First-principles data

compound & symmetry & functional & G [GPa] & Young's modulus (Y) [GPa] & Poisson's ratio (μ) & crystallographic density D$_{x}$ [g/cm3] & modulus of hydrostatic compression [GPa] & elastic anisotropy (universal index) \\
\hline
ScAuO$_{3}$ & Cmmm & r2SCAN & 56.4 & 151 & 0.34 & 7.49 & 154 & 2.4 \\